Ga6PSb5 (space group P3m1, No. 156) by r²SCAN+SOC → calculated energy band gap 0.00 eV
Y3PtGa3Si2 (space group P-62m, No. 189) by PBEsol → elastic stiffness c33 188.0 GPa, elastic stiffness c44 87.01 GPa, Hill-averaged Poisson ratio 0.282, aggregate compressional wave velocity VP 4.803 km s⁻¹, isotropic aggregate VS 2.648 km s⁻¹, Debye temperature from elastic constants 330.6 K
Sr3PBr3 (space group Pm-3m, No. 221) by PBEsol → elastic stiffness c44 13.99 GPa, Hill-averaged Poisson ratio 0.245, aggregate compressional wave velocity VP 4.030 km s⁻¹, isotropic aggregate VS 2.342 km s⁻¹, Debye temperature from elastic constants 241.5 K
SrMg3S4 (space group P4/mmm, No. 123) by PBEsol (remark: without LO-TO splitting) → ω_max(Γ) 368 cm^-1